DFT results

| Compound | System | Theory | Remark | Result |
|---|---|---|---|---|
| gaseous La(iPrCp)3 | name: tris(isopropylcyclopentadienyl)lanthanum | ωB97M-V//ωB97X-D3(BJ) | not checked against measurements | adiabatic ionization energy (the cation is rearranged) 7.01 eV; adiabatic electron affinity (the anion is rearranged) 0.25 eV; anion vertical detachment energy (the anion is rearranged) 0.31 eV |
| gaseous Ta(NEt)Cl2 | name: dichloro(ethylimido)tantalum | ωB97M-V//ωB97X-D3(BJ) | not checked against measurements | adiabatic ionization energy 7.81 eV |
| gaseous tBuCl | name: tert-butyl chloride | ωB97M-V//ωB97X-D3(BJ) | the ion is at best metastable | adiabatic ionization energy 10.31 eV |
| gaseous AlMe2(NH2) | name: amidodimethylaluminium | ωB97M-V//ωB97X-D3(BJ) | not checked against measurements | adiabatic ionization energy 8.97 eV |
| gaseous SiN | name: silicon mononitride | CCSD(T)//ωB97X-D3(BJ) | - | adiabatic ionization energy 9.98 eV; adiabatic electron affinity 3.11 eV |
| gaseous SiHBr2 | name: dibromosilyl radical | ωB97M-V//ωB97X-D3(BJ) | - | adiabatic ionization energy 7.55 eV |
| gaseous BOCl2 | name: dichlorooxoboron | B2GP-PLYP-D3(BJ)//ωB97X-D3(BJ) | not checked against measurements | adiabatic ionization energy (the cation is rearranged) 10.56 eV; vertical electron affinity 3.59 eV; adiabatic electron affinity 4.16 eV; anion vertical detachment energy 4.77 eV |
| gaseous WF4(SH) | name: tetrafluoro(sulfanyl)tungsten | ωB97M-V//ωB97X-D3(BJ) | not checked against measurements | adiabatic ionization energy 8.94 eV |
| gaseous GaMe2I | name: iododimethylgallium | CCSD(T)//ωB97X-D3(BJ) | not checked against measurements | adiabatic ionization energy 8.78 eV; adiabatic electron affinity 0.67 eV |
| gaseous GeFI | name: fluoroiodogermylene | PBE0-D3(BJ)//ωB97X-D3(BJ) | not checked against measurements | adiabatic ionization energy 9.38 eV; adiabatic electron affinity 1.45 eV |
| gaseous CoCl(NH3) | name: amminechlorocobalt | ωB97M-V//ωB97X-D3(BJ) | not checked against measurements | adiabatic ionization energy 7.44 eV |
| gaseous In(NMe2)2 | name: bis(dimethylamido)indium | r²SCAN-D4//ωB97X-D3(BJ) | not checked against measurements; a ground state's spin is unsure | adiabatic ionization energy 6.55 eV |
| gaseous SnMe2(OPh) | name: dimethyl(phenoxo)tin | ωB97M-V//ωB97X-D3(BJ) | not checked against measurements | adiabatic ionization energy (the cation is rearranged) 6.52 eV |
| gaseous Ru | name: ruthenium atom | ωB97M-V//ωB97X-D3(BJ) | not checked against measurements; an atom's spin-orbit lowering may be too small | adiabatic ionization energy 6.88 eV |
| gaseous MoCl4(NHtBu) | name: (tert-butylamido)tetrachloromolybdenum | ωB97M-V//ωB97X-D3(BJ) | not checked against measurements | adiabatic ionization energy 8.63 eV |
| gaseous InCl(OCH2CF3) | name: chloro(2,2,2-trifluoroethoxo)indium | ωB97M-V//ωB97X-D3(BJ) | not checked against measurements | adiabatic ionization energy 7.66 eV |
| gaseous RuF3(OH) | name: trifluoro(hydroxo)ruthenium | ωB97M-V//ωB97X-D3(BJ) | not checked against measurements; a ground state's spin is unsure | adiabatic ionization energy 10.54 eV; vertical electron affinity 3.79 eV; adiabatic electron affinity 4.14 eV |
| gaseous IrF3Cl | name: chlorotrifluoroiridium | ωB97M-V//ωB97X-D3(BJ) | not checked against measurements; a ground state's spin is unsure | adiabatic ionization energy 11.44 eV |
| gaseous CF3OCH3 | name: methyl trifluoromethyl ether | r²SCAN-D4//ωB97X-D3(BJ) | - | adiabatic ionization energy 11.03 eV |
| gaseous CoBr | name: cobalt monobromide | ωB97M-V//ωB97X-D3(BJ) | not checked against measurements | adiabatic ionization energy 8.64 eV; vertical electron affinity 1.28 eV |
| gaseous TiCl3(OiPr) | name: trichloro(isopropoxo)titanium | ωB97M-V//ωB97X-D3(BJ) | not checked against measurements; the ion is at best metastable | adiabatic ionization energy 10.19 eV |
| gaseous TiCl3(NHMe) | name: trichloro(methylamido)titanium | B2GP-PLYP-D3(BJ)//ωB97X-D3(BJ) | not checked against measurements; the ion is at best metastable | adiabatic ionization energy 9.16 eV |
| gaseous AcOnBu | name: butyl acetate | ωB97M-V//ωB97X-D3(BJ) | not checked against measurements | adiabatic ionization energy (the cation is rearranged) 8.89 eV |
| gaseous RuMe | name: methylruthenium | r²SCAN-D4//ωB97X-D3(BJ) | not checked against measurements; a ground state's spin is unsure | adiabatic ionization energy 7.46 eV |
| gaseous TiPhCl2 | name: dichloro(phenyl)titanium | ωB97M-V//ωB97X-D3(BJ) | not checked against measurements | adiabatic ionization energy (the cation is rearranged) 7.70 eV |
| gaseous SeH(NEtMe) | name: (ethylmethylamido)hydridoselenium | B2GP-PLYP-D3(BJ)//ωB97X-D3(BJ) | not checked against measurements; the ion is at best metastable | adiabatic ionization energy 7.55 eV |
| gaseous ZnMeI | name: iodo(methyl)zinc | B2GP-PLYP-D3(BJ)//ωB97X-D3(BJ) | not checked against measurements | adiabatic ionization energy 9.26 eV; adiabatic electron affinity 0.34 eV |
| gaseous InCl2(OtBu) | name: (tert-butoxo)dichloroindium | r²SCAN-D4//ωB97X-D3(BJ) | not checked against measurements; the ion is at best metastable | adiabatic ionization energy 8.94 eV |
| gaseous AlCl2(NSi2H6) | name: dichloro(disilylamido)aluminium | r²SCAN-D4//ωB97X-D3(BJ) | not checked against measurements | adiabatic ionization energy 9.19 eV; adiabatic electron affinity 1.34 eV; anion vertical detachment energy 2.62 eV |
| gaseous PHCl2 | name: dichlorophosphine | ωB97M-V//ωB97X-D3(BJ) | not checked against measurements | adiabatic ionization energy 9.64 eV; adiabatic electron affinity 1.25 eV; anion vertical detachment energy 3.75 eV |
| gaseous B(NMe2) | name: (dimethylamido)boron | PBE0-D3(BJ)//ωB97X-D3(BJ) | not checked against measurements | adiabatic ionization energy 8.16 eV |
| gaseous SnF3(NH3) | name: amminetrifluorotin | ωB97M-V//ωB97X-D3(BJ) | not checked against measurements | adiabatic ionization energy 7.78 eV |